Q: What does r2SCAN give for cleavage through a sheet of Se on Al sites in the (111) plane of Al (Fm-3m) (3.63 Se per nm² or 1 per 4 primitive cells of the plane, neutral cell, cut between atomic planes 2.30 Å apart) (remark: this method missed its lab check)?
A: The change in relaxed ideal work of fracture per Se atom (energy at the new surface minus that in the bulk, negative if embrittling) is -2.07 eV and the relative change in relaxed cleavage energy compared with the pristine crystal is -63.9 %.

Task: estimate the r2SCAN+rVV10 on rescaled PBEsol geometries result for cleavage fracture on a (0001) plane decorated with Se_Co substitutional defects in Co (P63/mmc, No. 194) (4.78 Se per nm² or 1 per 4 primitive cells of the plane, neutral cell, cut between atomic planes 1.98 Å apart) (remark: the same calculation in PBEsol missed its lab check).
Answer: change in relaxed ideal work of fracture per Se atom (energy at the new surface minus that in the bulk, negative if embrittling) -2.27 eV and relative change in relaxed cleavage energy compared with the pristine crystal -33.9 %